Q: What does TASK on r²SCAN geometries give for Si (Fd-3m) with Te on 1.85% of the Si sites (9.2×10²⁰ cm⁻³) (periodic array of neutral dopants, at the undoped r2SCAN lattice, no spin-orbit coupling) (remark: not checked against measurements)?
A: The no. of mobile electrons per dopant atom is 2.

Task: estimate the LAK on r²SCAN geometries result for zinc-blende SiC (3C, F-43m) with 3.7% Te substitution on the Si sublattice (1.8×10²¹ dopants/cm³) (periodic dopant array, charge state q = 0, cell fixed to the undoped r2SCAN lattice, local symmetry -43m, no SOC) (remark: not checked against measurements; another form is close in energy, and other methods may prefer it).
Answer: no. of mobile electrons per dopant atom 2

Task: estimate the HSE06 on r²SCAN geometries result for GaAs (F-43m) with Se replacing 3.12% of the As atoms (6.9×10²⁰ cm⁻³) (neutral dopants in a periodic supercell, undoped r2SCAN lattice parameters, without SOC) (remark: not checked against measurements).
Answer: no. of mobile electrons per dopant atom 1 and computed intrinsic band gap of the host material 1.304 eV

Task: estimate the r2SCAN result for GaN:Si (P6_3mc, N_Si = 6.1×10²⁰ cm⁻³, substitutional on 1.39% of the Ga sublattice) (neutral dopants in a periodic supercell, undoped r2SCAN lattice parameters, without SOC) (remark: not checked against measurements).
Answer: no. of mobile electrons per dopant atom 1

Q: What does LAK on r²SCAN geometries give for Sb-doped 4H-SiC (P6₃mc, 1.56% of C sites substituted, 7.6×10²⁰ cm⁻³) (neutral dopant in a periodic supercell, hexagonal site with 4 Si neighbors, undoped r2SCAN lattice parameters, 3m site symmetry, without SOC) (remark: not checked against measurements; another form is close in energy, and other methods may prefer it)?
A: The no. of mobile electrons per dopant atom is 1.

Task: estimate the TASK on r²SCAN+rVV10 geometries result for 2H-MoS₂ (P63/mmc) with 12.5% of the Mo atoms replaced by Re (2.3×10²¹ cm⁻³) (bulk layered compound, periodic impurities in the neutral charge state, lattice vectors from r2SCAN+rVV10 before doping, SOC off) (remark: not checked against measurements).
Answer: no. of mobile electrons per dopant atom 1

Q: What does r2SCAN give for P63mc GaN containing 1.2×10²¹ cm⁻³ of Te_N substitutional defects (2.78% of N sites) (neutral dopants in a periodic supercell, undoped r2SCAN lattice parameters, without SOC) (remark: not checked against measurements)?
A: The no. of mobile electrons per dopant atom is 1.

Task: estimate the r2SCAN result for Bi-doped Si₃Ge (P-4m2, 6.25% of Ge sites substituted, 7.5×10²⁰ cm⁻³) (ordered alloy phase, periodic dopants in the neutral charge state, undoped r2SCAN lattice vectors, spin-orbit effects omitted) (remark: not checked against measurements).
Answer: no. of mobile electrons per dopant atom 1